DFT results

dielectric-dependent PBE0 gives amorphous Ge0.6Al0.4O1.8 on 4H-SiC (remark: a learned potential made the glass) a calculated band gap of the dielectric of 6.663 eV.
dielectric-dependent PBE0 gives the interface between a-B2O3 and Si (remark: a learned potential made the glass; this method failed its lab check) a calculated band gap of the dielectric of 10.384 eV.
dielectric-dependent PBE0 gives amorphous Ti0.6La0.4O1.8 on GaN (remark: a learned potential made the glass) a calculated band gap of the dielectric of 5.032 eV.
dielectric-dependent PBE0 predicts that the interface between a-Nd0.6Ti0.4O1.7 and GaN (remark: a learned potential made the glass; 4f levels left out) has a calculated band gap of the dielectric of 5.193 eV.
dielectric-dependent PBE0 predicts that the interface between a-La0.8P0.2O1.7 and 4H-SiC (remark: a learned potential made the glass) has a calculated band gap of the dielectric of 5.873 eV.
dielectric-dependent PBE0 gives the interface between a-Mg0.7Al0.3O1.15 and 1L-MoS2 (remark: a learned potential made the glass; this method failed its lab check) a calculated band gap of the dielectric of 6.147 eV.
dielectric-dependent PBE0 gives the interface between a-Sn0.6Zr0.4O2 and GaP (remark: a learned potential made the glass; this method failed its lab check) a calculated band gap of the dielectric of 4.273 eV.
dielectric-dependent PBE0 gives amorphous Dy0.7Y0.3O1.5 on GaN (remark: a learned potential made the glass; 4f levels left out) a calculated band gap of the dielectric of 5.404 eV.
dielectric-dependent PBE0 predicts that amorphous Ta0.6Al0.4O1.8N0.2 on GaN (remark: a learned potential made the glass) has a calculated band gap of the dielectric of 5.457 eV.
dielectric-dependent PBE0 predicts that the interface between a-Zr0.7Lu0.3O1.85 and GaN (remark: a learned potential made the glass) has a calculated band gap of the dielectric of 5.647 eV.
dielectric-dependent PBE0 predicts that the interface between a-Al0.8Ca0.2O1.4 and 4H-SiC (remark: a learned potential made the glass) has a calculated band gap of the dielectric of 6.984 eV.
dielectric-dependent PBE0 gives the interface between a-Pr0.6Al0.4O1.5 and Si (remark: a learned potential made the glass; this method failed its lab check; 4f levels left out) a calculated band gap of the dielectric of 5.751 eV.
dielectric-dependent PBE0 predicts that the interface between a-Sc0.7Si0.3O1.65 and InGaAs2 (remark: a learned potential made the glass; this method failed its lab check) has a calculated band gap of the dielectric of 6.840 eV.
dielectric-dependent PBE0 gives the interface between a-Lu0.9Hf0.1O1.55 and GaN (remark: a learned potential made the glass) a calculated band gap of the dielectric of 5.819 eV.
dielectric-dependent PBE0 predicts that amorphous AlTaO4 on Ge7Sn (remark: a learned potential made the glass; this method failed its lab check) has a calculated band gap of the dielectric of 6.361 eV.
dielectric-dependent PBE0 predicts that the interface between a-Si0.9Zr0.1O2 and 1L-WS2 (remark: a learned potential made the glass; this method failed its lab check) has a calculated band gap of the dielectric of 9.390 eV.
dielectric-dependent PBE0 gives the interface between a-TbO1.29N0.14 and Si3Ge (remark: a learned potential made the glass; this method failed its lab check; 4f levels left out) a calculated band gap of the dielectric of 4.132 eV.
dielectric-dependent PBE0 predicts that the interface between a-Al0.5Zr0.5O1.07N0.46 and GaN (remark: a learned potential made the glass) has a calculated band gap of the dielectric of 4.397 eV.
dielectric-dependent PBE0 predicts that the interface between a-Zn0.8Hf0.2O1.2 and GaN (remark: a learned potential made the glass) has a calculated band gap of the dielectric of 4.005 eV.
dielectric-dependent PBE0 predicts that the interface between a-Al0.9Ti0.1O1.55 and 1L-WS2 (remark: a learned potential made the glass; this method failed its lab check) has a calculated band gap of the dielectric of 6.972 eV.
dielectric-dependent PBE0 predicts that the interface between a-B0.6Nb0.4O1.9 and InGaSb2 (remark: a learned potential made the glass; this method failed its lab check) has a calculated band gap of the dielectric of 6.251 eV.
dielectric-dependent PBE0 gives amorphous Pr0.9Ti0.1O0.94N0.4 on 4H-SiC (remark: a learned potential made the glass; 4f levels left out) a calculated band gap of the dielectric of 3.257 eV.
dielectric-dependent PBE0 predicts that the interface between a-Sr0.6La0.4O0.87N0.22 and GaN (remark: a learned potential made the glass) has a calculated band gap of the dielectric of 2.432 eV.
dielectric-dependent PBE0 predicts that the interface between a-Al2Si2O7 and InP (remark: a learned potential made the glass; this method failed its lab check) has a calculated band gap of the dielectric of 8.555 eV.
dielectric-dependent PBE0 predicts that the interface between a-Al0.6Si0.4O1.7 and Ge (remark: a learned potential made the glass; this method failed its lab check) has a calculated band gap of the dielectric of 8.140 eV.
dielectric-dependent PBE0 predicts that the interface between a-Ti0.7Sc0.3O1.85 and In2AsP (remark: a learned potential made the glass; this method failed its lab check) has a calculated band gap of the dielectric of 4.880 eV.
dielectric-dependent PBE0 predicts that the interface between a-Al0.9Sr0.1O1.45 and GaN (remark: a learned potential made the glass) has a calculated band gap of the dielectric of 7.158 eV.
dielectric-dependent PBE0 gives amorphous Al0.9Ba0.1O1.45 on GaSb (remark: a learned potential made the glass; this method failed its lab check) a calculated band gap of the dielectric of 7.181 eV.
dielectric-dependent PBE0 predicts that amorphous Zr0.8Ti0.2O1.45N0.36 on 4H-SiC (remark: a learned potential made the glass) has a calculated band gap of the dielectric of 4.126 eV.
dielectric-dependent PBE0 predicts that the interface between a-Sc0.7Ga0.3O1.5 and InGaAs2 (remark: a learned potential made the glass; this method failed its lab check) has a calculated band gap of the dielectric of 5.710 eV.
dielectric-dependent PBE0 gives the interface between a-Ge0.6B0.4O1.8 and GaN (remark: a learned potential made the glass) a calculated band gap of the dielectric of 7.848 eV.
dielectric-dependent PBE0 gives the interface between a-Si0.6Tb0.4O1.8 and 1L-WS2 (remark: a learned potential made the glass; this method failed its lab check; 4f levels left out) a calculated band gap of the dielectric of 7.383 eV.